Computed values

r²SCAN gives Sn1 Tb1 Zn1 [No. 194] a real part of the dielectric constant at a wavelength of 633 nm of 4.0 and an Im(ε) at 633 nm of 28.
r2SCAN shifted to the HSE06 gap predicts that B5 H2 K3 O10 [No. 43] has an index of refraction along a at a wavelength of 589 nm of 1.48, a nb(589 nm) of 1.53 and an index of refraction along c at a wavelength of 589 nm of 1.52.
r2SCAN+U predicts that Cr1 O8 Ru1 Sr4 [No. 65] has an atomic volume of 13 Å3/atom.
r2SCAN+rVV10 shifted to the HSE06 gap predicts that TaF5 [Pnma] has an index of refraction along a at a wavelength of 589 nm of 1.51, a nb(589 nm) of 1.54 and an index of refraction along c at a wavelength of 589 nm of 1.49.
r²SCAN gives LiRa3IrO6 [C2/c] a magnetic moment per atom of 0.0 μ_B/atom.
r²SCAN predicts that Ba6Ga3O [P21] has a magnetization of 0.030 T and a P(EF) of 93 %.
r2SCAN+U gives Am1 Cr1 O4 Sr1 [No. 107] a hole effective mass in the ab plane of 6.1 m_0 and a mh* (∥ c) of 33 m_0.
r²SCAN gives Ni1 Ru6 Ta5 [No. 71] a stiffness matrix element C44 of 111 GPa, a stiffness matrix element C55 of 111 GPa and a stiffness matrix element C66 of 105 GPa.
r²SCAN gives Cu1 Ga2 Y1 Zn1 [No. 119] a B0 of 96 GPa.
r2SCAN+U gives orthorhombic GdTiO3 a number of 2p electrons per oxygen atom in filled states of 4.9 and a normalized first moment of the occupied O 2p projected density of states about the VBM of -4.93 eV.
r²SCAN predicts that SrPtAl [P213] has a number of 5d electrons per platinum atom in filled states of 9.3, an occupied Pt 5d band center relative to the Fermi level of -3.47 eV, a number of 3p electrons per aluminum atom in filled states of 2.4 and an occupied Al 3p band center relative to the Fermi level of -2.59 eV.
r2SCAN+U gives Ba2 O6 Ta1 V1 [No. 139] a highest spin moment in any atom-centred sphere of 1.51 μ_B.